Simulation summary

[r²SCAN] Co3Fe2Si [Cmmm, no. 65]: modulus of elasticity in shear = 118 GPa, E = 298 GPa, Poisson ratio (ν) = 0.26, mass density = 7.85 g/cc, inverse volume compressibility = 208 GPa, AU = 0.49
[r²SCAN] Ga4CaSr2 [Immm, no. 71]: closest Ga–Ga contact distance = 2.44 Å, minimum Sr–Ga interatomic distance = 3.26 Å, minimum Ca–Ga interatomic distance = 3.38 Å
[r²SCAN+rVV10] C8H20NiO8 [P-1, no. 2]: zz component of the Ni electric-field-gradient tensor in its principal axis system = -1.43 ×10²¹ V/m², EFG asymmetry parameter η at the Ni site = 0.72, magnitude of the Ni quadrupole coupling constant = 5.59 MHz, Ni NQR frequency ν_NQR (highest line) = 3.02 MHz
[r²SCAN] Zr4HfC4 [I4/m, no. 87]: volume per atom = 14.5 Å³ per atom
[r²SCAN] Cr4WV5 [P4/mmm, no. 123]: modulus of elasticity in shear = 64.9 GPa, E = 170 GPa, Poisson ratio (ν) = 0.31, mass density = 8.19 g/cc, inverse volume compressibility = 148 GPa, AU = 0.91
[HSE] PaK3F7 [Cm, no. 8]: largest magnitude of the magnetisation integrated over one Pa-centred atomic sphere = 0.79 μ_B
[r²SCAN] SnSc3Se2 [Immm, no. 71]: electronic DOS at the Fermi energy = 0.37 per eV per atom
[r²SCAN] Zn3Pt4ScSr2 [P-4m2, no. 115]: ρλ along the worst axis = 18.7 ×10⁻¹⁶ Ω m²
[r²SCAN] Zn4TaHf [F-43m, no. 216]: imaginary dielectric function ε2 (interband only) at 0.5 eV = 72, imaginary dielectric function ε2 (interband only) at 0.75 eV = 50, imaginary dielectric function ε2 (interband only) at 1 eV = 43, imaginary dielectric function ε2 (interband only) at 1.25 eV = 30, imaginary dielectric function ε2 (interband only) at 1.5 eV = 26, imaginary dielectric function ε2 (interband only) at 2 eV = 17
[r²SCAN] AuPtRhTi [I-4m2, no. 119]: density of states at the Fermi level with spin-orbit coupling = 0.51 per eV per atom
[r²SCAN] RbLiB2H8 [Cmc21, no. 36]: r2SCAN band gap before spin-orbit correction = 6.31 eV
[r²SCAN] Ru4BiY3O14 [R-3m, no. 166]: mean Y Bader volume = 12.1 Å^3, mean Bi Bader volume = 16.1 Å^3, mean Ru Bader volume = 11.1 Å^3, mean O Bader volume = 12.0 Å^3
[r²SCAN] NbZrHf2O [P4/mmm, no. 123]: zz component of the Hf electric-field-gradient tensor in its principal axis system = 8.39 ×10²¹ V/m², EFG asymmetry parameter η at the Hf site = 0.16, magnitude of the Hf quadrupole coupling constant = 684 MHz, Hf NQR frequency ν_NQR (highest line) = 146 MHz, zz component of the Zr electric-field-gradient tensor in its principal axis system = 3.50 ×10²¹ V/m², EFG asymmetry parameter η at the Zr site = 0.00
[r²SCAN] IrNiFe6 [P4/mmm, no. 123]: ρλ along the worst axis = 15.8 ×10⁻¹⁶ Ω m², transport spin polarisation = 84 %
[r²SCAN] VRhPdS4 [Imma, no. 74]: net spin moment = 0.22 μB/atom
[r²SCAN] OsK2Rb3O6 [C2/m, no. 12]: Os magnetic moment = 0.41 μ_B
[r²SCAN] Au5MnSb [P4/mmm, no. 123]: closest Au–Au contact distance = 2.88 Å, minimum Mn–Au interatomic distance = 2.88 Å, minimum Au–Sb interatomic distance = 2.90 Å
[r²SCAN+rVV10] PuTh2Se3 [P-3m1, no. 164]: PDOS(EF) of thorium 6d orbitals per eV per atom of Th = 0.53, PDOS(EF) of thorium 5f orbitals per eV per atom of Th = 0.43, PDOS(EF) of plutonium 6d orbitals per eV per atom of Pu = 0.43, PDOS(EF) of plutonium 5f orbitals per eV per atom of Pu = 1.53, PDOS(EF) of selenium 4p orbitals per eV per atom of Se = 0.050
[r²SCAN] Sc3Zn2Sn [Cmmm]: density of states at the Fermi level with spin-orbit coupling = 0.56 per eV per atom
[r²SCAN] Ga2YLa [Amm2, no. 38]: imaginary dielectric function ε2 (interband only) at 0.5 eV = 31, imaginary dielectric function ε2 (interband only) at 0.75 eV = 27, imaginary dielectric function ε2 (interband only) at 1 eV = 32, imaginary dielectric function ε2 (interband only) at 1.25 eV = 22, imaginary dielectric function ε2 (interband only) at 1.5 eV = 18, imaginary dielectric function ε2 (interband only) at 2 eV = 19
[r²SCAN] SnGa4Ag5 [C2/m, no. 12]: PDOS(EF) of silver 4d orbitals per eV per atom of Ag = 0.055, PDOS(EF) of gallium 4s orbitals per eV per atom of Ga = 0.10, PDOS(EF) of gallium 4p orbitals per eV per atom of Ga = 0.38, PDOS(EF) of tin 5s orbitals per eV per atom of Sn = 0.086, PDOS(EF) of tin 5p orbitals per eV per atom of Sn = 0.29
[r²SCAN] Sc5Si2Sb2 [Cmce]: density of states at the Fermi level with spin-orbit coupling = 0.72 per eV per atom
[r²SCAN] Ir3CoNa4S8 [R-3m, no. 166]: minimum Co–S interatomic distance = 2.33 Å, minimum Ir–S interatomic distance = 2.39 Å, minimum Na–S interatomic distance = 2.83 Å
[r²SCAN shifted to the HSE06 gap] AcNaOSe [P4/nmm, no. 129]: refractive index perpendicular to the c axis at 589 nm = 2.27, real part of the refractive index for E ∥ c at 589 nm = 2.20
[r²SCAN] Ga3Pd4ScCa2 [P-4m2, no. 115]: formation energy from the elements = -0.79 eV atom⁻¹
[r²SCAN] InRhLa2 [Cmcm, no. 63]: La 5d electron count per atom (filled states) = 2.1, centre of gravity of the occupied La 5d states with respect to the Fermi energy = -1.90 eV, La 4f electron count per atom (filled states) = 0.2, centre of gravity of the occupied La 4f states with respect to the Fermi energy = -1.82 eV, Rh 4d electron count per atom (filled states) = 8.3, centre of gravity of the occupied Rh 4d states with respect to the Fermi energy = -2.61 eV
[r²SCAN] Sn4IrNi2 [R-3m, no. 166]: real part ε1 of the complex permittivity for 633 nm light = 3.6, dielectric loss factor ε″ at 633 nm wavelength = 18
[r²SCAN] TiScGe4 [Amm2, no. 38]: volume per atom = 17.2 Å³ per atom
[r²SCAN] RbK3(SeO3)2 [P-3]: electron DOS mass mde = 2.2 mₑ, effective density of states for electrons at T = 300 K = 8.2e+19 cm^-3, energy separation to the next conduction band = 0.53 eV, effective mass of holes = 5.0 mₑ, mdh* = 4.1 mₑ, hole effective density of states (Nv) at 300 K = 2.1e+20 cm^-3
[HSE] Cs6Fe3Br14 [P1]: computed bandgap = 1.17 eV
[r²SCAN] Ga4AuPtSr2 [Amm2, no. 38]: volume-normalised absorption cross-section of a small spherical particle in water over 400–700 nm = 21 μm²/μm³, volume-normalised absorption cross-section of a small spherical particle in water over 700–1350 nm = 5.8 μm²/μm³
[r²SCAN] Cr3WV4 [Pmmm, no. 47]: density of states at the Fermi level with spin-orbit coupling = 0.90 per eV per atom, binding energy per atom relative to free atoms (SOC included) = 4.54 eV atom⁻¹